Simulation summary

- Au5Sn (#155), Sc incorporated on the Sn sublattice (Sc_Sn), 1/4 substitution: SG4 density of states within about 0.4 eV of the Fermi level 0.311 states/eV per atom
- ScPd5In2 (#139), neutral N at an interstitial site (N_i), 32-atom supercell: SCAN+rVV10 density of states within about 0.4 eV of the Fermi level 0.318 states/eV per atom